{"compound": "indium zinc oxide (amorphous, 5 In per 1 Zn)", "system": "O atom (of a hydroxyl; neighbours Zn at 2.17 Å (which has 5 O), In at 2.19 Å (5 O), In at 2.34 Å (6 O); H at 0.969 Å; 0.97 Å from the defect) at interstitial H (charge +1; as a hydroxyl; nearest metals Zn at 2.5 Å, In at 2.6 Å, In at 2.6 Å, In at 3.0 Å and Zn at 3.2 Å), 1 eV broadening, energies calibrated against the measured ZnO peak", "method": "LAK with a full core hole on r2SCAN geometries", "remark": "not checked against measurements; a learned potential made the glass", "O K-edge absorption cross section at the 1st of 3 peaks [Mb]": 1.31, "peak absorption cross section at the oxygen K edge (2nd peak out of 3) [Mb]": 0.98, "O K-edge absorption cross section at the 3rd of 3 peaks [Mb]": 0.85}
{"compound": "oxygen vacancy in amorphous In–Ga–Zn–O (In:Ga:Zn = 2:1:2)", "method": "r²SCAN", "remark": "a learned potential made the glass; not checked against measurements; the RPA puts such levels lower in energy", "σ over samples of E(+2/0), each charge state at its most stable site [eV]": 0.17}
{"compound": "MgZn7Se8", "space_group": "F-43m", "system": "Sn on Se's site, an ordered alloy, on the 16e site with 4 Zn neighbours at a mean 2.47 Å", "method": "r2SCAN with HSE06 band edges", "remark": "may be too deep; such peaks were too low in GaN", "Eem (radiative e⁻ capture, initial charge +1) [eV]": 0.85}
{"compound": "(-111) surface of monoclinic ZrO2, hydroxylated with 4.5 bridging OH per nm²", "system": "reaction O-H* + Zr(MeCp)2Me(OMe) → O-Zr(MeCp)2Me* + MeOH (first ligand exchange), simulation cell of area 1.33 nm²", "method": "HSE06-D3(BJ)//r2SCAN+rVV10", "theoretical E_LUMO − E_HOMO of the thin slab before the step (surface states counted) [eV]": 5.54, "E_HOMO (slab, vs. vacuum, before reaction) [eV]": -7.23, "energy of the slab's lowest unoccupied state relative to the vacuum level before reaction [eV]": -1.69, "theoretical thin-slab band gap including surface states at the transition state [eV]": 4.48, "theoretical thin-slab Eg including surface states after reaction and desorption of any gaseous byproduct [eV]": 4.33, "energy of the slab's highest occupied state with respect to vacuum after reaction and desorption of any gaseous byproduct [eV]": -5.81}
{"compound": "a-In–Ga–Zn–O with cation ratio In:Ga:Zn = 1:3:6", "system": "O atom (bonded to 1 Ga and 3 Zn; 3.19 Å from the defect) at an O vacancy (charge +2; the missing O was bonded to 2 Ga and 1 Zn; nearest metals Ga at 1.8 Å, Zn at 1.9 Å, Ga at 2.7 Å, In at 3.1 Å and Zn at 3.1 Å)", "method": "r²SCAN", "remark": "such values missed their lab check; a learned potential made the glass; the sign means little, as η is near 1", "¹⁷O QCC (C_Q) [MHz]": -4.53, "EFG asymmetry parameter η": 0.95}
{"compound": "amorphous Ga2O3", "system": "O atom (bonded to 3 Ga; 3.02 Å from the defect) at interstitial H (charge -1; as H on metal; nearest metals Ga at 1.6 Å, Ga at 1.8 Å, Ga at 3.3 Å, Ga at 3.3 Å and Ga at 3.4 Å)", "method": "r²SCAN", "remark": "such values missed their lab check; a learned potential made the glass; usually not the lowest form at this charge", "¹⁷O QCC (C_Q) [MHz]": 5.63, "EFG asymmetry parameter η": 0.29}
{"compound": "the third transition state in the aqueous cleavage of the Si-O bond of Si(NH2)2(OH)-OSiH3 (a cluster model of silicon oxynitride) by HF with H3PO4", "system": "3 further explicit waters, etchant at 1 mol/L, its parts already together, associative path; at this point: Si-O forms", "method": "ωB97M-V/SMD//B3LYP-D4", "Si-O Wiberg bond order (bond to the leaving group)": 0.68, "intrinsic atomic orbital partial charge on the central silicon atom [e]": 1.87, "IAO charge on the leaving O [e]": -1.03, "Si-O Wiberg bond order (forming bond)": 0.09}
{"compound": "adsorbate-free Ta(110)", "system": "C atom (in C6H18N3Si; bonded to 3 H and N; 3.9 Å above the adsorbate-free surface's top heavy atom) of reacted SiH(NMe2)3 (split into C6H18N3Si (on Ta) and H (on Ta)), adsorbed at an areal density of 0.81/nm²", "method": "r2SCAN+rVV10", "remark": "other products may be lower", "shortest C–H bond [Å]": 1.09, "d_max(C–H) [Å]": 1.10, "length of the C–N bond [Å]": 1.45}
{"compound": "Ru", "space_group": "P6_3/mmc", "system": "Cl-N complex (off-center substitutional Cl at the Ru site, interstitial N), 96 atoms in the defect-free supercell", "method": "r²SCAN", "remark": "not checked against measurements; may include binding to the vacancy beside Cl; the interaction reaches far, so further shells and periodic images may matter; only an order of magnitude, with no vibrational entropy", "base-10 logarithm of the mass-action constant for pair formation at 100 °C (dilute solution, concentrations per host atom)": 15.0, "base-10 logarithm of the mass-action constant for pair formation at 400 °C (dilute solution, concentrations per host atom)": 8.5}
{"compound": "Al(CH3)2Cl on Al-terminated RuAl(100) with 13.0 F atoms per nm² preadsorbed", "system": "A = 1.07 nm²", "method": "rev-vdW-DF2", "remark": "this method missed its lab check on clean surfaces; the surface itself rearranges; the layer rearranges into a higher form than its reference, and a lower one may exist; an adsorbed state may be short-lived; it binds differently on the clean surface", "ΔΔE_ads vs. clean surface (positive = weaker binding) [eV]": 0.25}
{"compound": "monoclinic HfO2", "space_group": "P21/c", "system": "Zr on Hf's site next to interstitial N, charge +2, spin 1/2, about C1 symmetry", "method": "PBEsol on HSE06 geometries", "total spin-up minus spin-down population of the Hf atoms [electrons]": 0.04, "total spin-up minus spin-down population of the N atoms [electrons]": 0.61, "total spin-up minus spin-down population of the O atoms [electrons]": 0.36, "total spin-up minus spin-down population of the Zr atoms [electrons]": -0.01}
{"compound": "amorphous Sc2O3", "system": "one Kr atom, at one cell's bottleneck, in a ring of 5 Sc and 5 O atoms, centred 1.99 Å from the nearest atom of the undisturbed glass, closest contact Kr to O 2.43 Å, at the transition state", "method": "r2SCAN+rVV10", "remark": "a learned potential made the glass; bonds of the glass change; a lower path may be missing", "krypton partial charge from Bader analysis [e]": 0.00, "max. atomic displ. (host atoms) [Å]": 0.54, "E_strain (glass) [eV]": 2.02}